DFT results

BaHgS2 (Pmc21) was studied in r2SCAN, where its electronic contribution to the dielectric constant from r2SCAN equals 5.97.